| Crystal | Symmetry | Functional | Ordinary index n_o at 589 nm (E ⊥ c) | Index of refraction for c-polarized light (589 nm) |
|---|---|---|---|---|
| Au3FrS2 | P-3m1, trigonal | r²SCAN shifted to the HSE06 gap + spin-orbit coupling | 2.76 | 2.40 |
| ordered Cs1.5Rb0.5ZnCl4 | P-3m1, trigonal | r²SCAN+rVV10 shifted to the HSE06 gap | 1.62 | 1.66 |